rev-vdW-DF2 predicts that CH3CH2CHC adsorbed on Ru(10-11) has a minimum adsorbate–surface C–Ru distance of 2.11 Å and a maximum C-C bond length within the adsorbate of 1.53 Å.
LAK on r2SCAN geometries gives a Zn atom (bonded to 4 O at 1.90 to 2.06 Å) in amorphous InGaZnO4 of low density (5.53 g/cm³) (defect-free, quenched sample 2) (remark: such values missed their lab check; a learned potential made the glass) a C_Q (e²qQ/h) of ⁶⁷Zn of -25.6 MHz.
ωB97M(2)//PBE0-D3(BJ) gives the gas-phase reaction GeF3Cl → GeF3 + Cl a BDE at 298 K of 392.3 kJ mol⁻¹.
HSE06 + Boltzmann transport with a constant mean free path gives SrPdIn (Pnma, #62) (r2SCAN cell and atomic positions, with c > a > b) (remark: not checked against measurements) a transverse orbital magnetoresistance Δρ/ρ at Bλ = 100 T nm (averaged over three axes) of 3.2 %, a transverse orbital magnetoresistance Δρ/ρ at Bλ = 1000 T nm (averaged over three axes) of 77 %, an orbital Δρ/ρ (B ∥ I, three-axis average, Bℓ = 100 T nm) of 1.6 % and an orbital Δρ/ρ (B ∥ I, three-axis average, Bℓ = 1000 T nm) of 28 %.
r2SCAN+rVV10 predicts that wurtzite Al0.67Sc0.33N with Mg on 4.17% of the cation sites and O on 4.17% of the anion sites (stress-free, one quasi-random Al30Sc16Mg2N46O2 cell, single domain) (remark: not checked against measurements) has a piezoelectric constant e33 of 2.86 C/m2, a piezoelectric constant e31 of -0.81 C/m2, a piezoelectric constant e15 of -0.23 C/m2 and an e31,f of -2.86 C/m2.
HSE06 on r2SCAN geometries gives an In atom (with a share of the trapped electrons; neighbours O at 2.12, 2.17, 2.20 and 2.26 Å; nearest metal In at 3.04 Å; 4.05 Å from the defect) at interstitial H (charge -1; as a hydroxyl; nearest metals In at 2.6 Å, In at 2.7 Å, In at 2.8 Å, In at 2.9 Å and In at 2.9 Å) in amorphous form of In2O3 (remark: such values missed their lab check, which had only other elements; a learned potential made the glass; it may ionize in a larger cell; metals trap two of the electrons, and in HSE06 such forms are almost never as stable as charge +1; includes a lasting rearrangement of the glass) a quadrupole coupling constant C_Q of ¹¹⁵In of 312 MHz and an EFG asymmetry parameter η of 0.33.
a collision-limit estimate on ωB97M-V//PBE0-D3(BJ) predicts that the gas-phase reaction Zr(NiPr2)(OMe)3 → Zr(OMe)3 + NiPr2 (remark: not checked against measurements) has a log10 of an upper bound on the high-pressure rate constant in s⁻¹ at 200 °C of -19.1, a log10 of an upper bound on the high-pressure rate constant in s⁻¹ at 300 °C of -12.2 and a log10 of an upper bound on the high-pressure rate constant in s⁻¹ at 400 °C of -7.3.
r2SCAN+rVV10 gives ZrO2 (Pca2₁) doped with Ti at 6.25% of the cation sublattice ((001) film, εxx = εyy = 0%, single SQS cell (Zr30Ti2O64)) a mean net Bader charge of Ti of 2.35 e, a mean net Bader charge of Zr of 2.69 e and a mean net Bader charge of O of -1.33 e.
PBE0-D3(BJ)//ωB97X-D3(BJ) gives the Si⁻ + NH3 channel in DEA to Si(NH3) in the gas phase (remark: not checked against measurements) a 0 K thermochemical limit for the reaction of -0.36 eV.
r²SCAN predicts that an Al antisite on the Ti site (Al_Ti) in Al3Ti (titanium trialuminide) (I4/mmm, #139) (Strukturbericht D0_22) has an Ω_rel (supercell size: 108 sites) of 1.8 Å³ and a Bader net charge of the aluminum atom in the antisite defect of 0.11 e.
RPBE on r2SCAN+rVV10 geometries gives free-standing defect-free h-BN monolayer with one Ag adatom, at 2% biaxial tensile strain (remark: not checked against measurements) a through-sheet diffusion barrier from where the atom lands of 8.77 eV.
r²SCAN predicts that interstitial O in amorphous In-Ga-Zn oxide (In:Ga:Zn = 1:3:6) (at a site where it rests at charge 0 as a peroxide ion, with O bonded to Ga at 1.94 Å, Ga at 1.97 Å, Zn at 2.35 Å, and O bonded to Zn at 2.06 Å, Zn at 2.32 Å, Zn at 2.49 Å) (remark: a learned potential made the glass; not checked against measurements, and a related check on crystals missed; a single hole may be bound too weakly; one site in one model; a lower form of another sort isn't counted) has an E_CBM - E(0/-) of 1.02 eV and an E(0/-) - E_VBM of 0.17 eV.
HSE06 on r2SCAN geometries gives the (0001) double Shockley stacking fault (6,2) in SiC (silicon carbide) (P6_3mc, #186) (n-type 4H, Zhdanov symbol counted toward the Si-face, n = 10×10²⁰ cm⁻³ free carriers) (remark: not checked against measurements; the cell has little or no gap) a planar fault energy of -203 mJ/m².
r2SCAN+rVV10 predicts that the reaction [C4H9S]* + AlCl3 → Cl* + [C4H9S]AlCl2* at a full inhibitor layer of butanethiol (bound by BuSH → C4H9S* + ½ H2; 6.1 per nm²), less one molecule per cell, on bare Cu(111) slab (1.48 nm² surface unit cell) (remark: not checked against measurements) has a reaction energy from the separated reactants to the adsorbed products of -1.00 eV and a reaction energy including product desorption, relative to the separated reactants of 1.02 eV.
r2SCAN+rVV10 on rev-vdW-DF2 geometries predicts that an ordered monolayer of the carboxylic acid C13H26O2 (R-COOH → RCOO* + ½ H2, R = dodecyl) on unmodified molybdenum (110) (surface density 3.58 molecules per nm², 1 in each cell) (remark: this kind of calculation missed its lab check; such changes were mostly too negative; a carboxylate has bent over, and binds through its carbon too) has a work function shift ΔΦ on coating of -1.00 eV.
r2SCAN+rVV10 predicts that the etch step CF4(g) → CF3 (on 1 Pd) + F (on 3 Pd) (CF4 breaking its C-F bond) on Pd (111) surface, no adsorbates (surface unit cell of 1.05 nm²) (remark: not checked against measurements; r2SCAN+rVV10's magnetism here may be an artefact) has a ΔE‡ relative to the adsorbed state of 2.24 eV, an ETS − E_separated reactants of 1.97 eV, a barrier height for the reverse reaction of 1.94 eV and an overall energy barrier (largest energy rise from any state to any later state) of 2.24 eV.